Computed values

crystal  system  method  In–Sb distance to the leaving group [Å]  In–Br bond distance (new bond) [Å]  ∠(new bond, bond to LG) [degrees]
the second intermediate in the aqueous cleavage of the In-Sb bond of In(OH)2(H2O)-SbH2 (a cluster model of InSb) by HBr  3 further explicit waters, etchant at 1 mol/L, its parts already together, a path on which the metal first binds the new group; at this point: with the bond whole and a new group other than water on the metal  B3LYP-D4/C-PCM  3.095  2.664  95